Calculated properties

Q: What does transition-state theory on optB88-vdW//r2SCAN+rVV10 (no better than guessing on published processes) give for the initial uptake of tricarbonyl(trimethylenemethane)ruthenium after the inhibitor ethanol (100 Pa; a full layer wherever it stays) on TiN(100) (bare) versus OH-terminated a-SiO2 at 4.1 per nm² (p_precursor = 10 Pa) (remark: r2SCAN+rVV10 missed its lab check on sticking probabilities; first steps on ideal surfaces, not a film's selectivity; one patch of a glass that a learned potential made; the reference surface relaxed to a lower form; the slab has a lower form; this approach missed its lab check on selectivity; uptake on TiN(100) may be too low)?
A: The log₁₀ of the uptake selectivity ratio, TiN(100) over SiO2, at 150 °C is -23.9.